At the DFT (r2SCAN) level, trigonal PaCrPdO6 (P-31c) shows a 4d-projected electron count per Pd site in the occupied bands of 7.9, a Pd 4d-band center vs. VBM (occupied states) of -4.48 eV, a 3d-projected electron count per Cr site in the occupied bands of 4.0, a Cr 3d-band center vs. VBM (occupied states) of -2.12 eV, a 6d-projected electron count per Pa site in the occupied bands of 1.5 and a Pa 6d-band center vs. VBM (occupied states) of -4.42 eV.
According to r2SCAN+rVV10, monoclinic Bi2La6AsSe3 (C2/m) has a 5d-projected electron count per La site in the occupied bands of 2.0, a 4f-projected electron count per La site in the occupied bands of 0.2, a barycentre of the filled part of the La 4f band referenced to the Fermi energy of -2.09 eV, a 6s-projected electron count per Bi site in the occupied bands of 1.5, a barycentre of the filled part of the Bi 6s band referenced to the Fermi energy of -10.80 eV and a 6p-projected electron count per Bi site in the occupied bands of 3.6.